R-3m RbSmO2(10-14) on Fd-3m Si(110) was studied in r2SCAN+rVV10 with HSE06 band edges (remark: 4f levels left out), where its ΔEv (RbSmO2 relative to Si) equals -2.54 eV and its ΔEc (RbSmO2 relative to Si) equals 1.23 eV.
Within r2SCAN+rVV10, Te (10-10) (P3_121) deposited on ZnSnAs2 (101) (I-42d) is found to have a separation work of 0.517 J/m², a minimum atom–atom distance between film and substrate of 2.57 angstrom and a dipole-induced potential shift at the interface of 0.0948 eV.
BaZnOS (010) (Cmcm) deposited on CuGaS2 (101) (I-42d) was studied in r2SCAN+rVV10, where its separation work equals 0.725 J/m², its minimum atom–atom distance between film and substrate equals 2.25 angstrom and its dipole-induced potential shift at the interface equals -0.749 eV.
AlGaAs2 (100) (P-4m2) [zincblende (110)] deposited on BaSnO3 (110) (Pm-3m) was studied in r2SCAN+rVV10, where its separation work equals 1.93 J/m², its minimum atom–atom distance between film and substrate equals 1.79 angstrom and its dipole-induced potential shift at the interface equals 0.969 eV.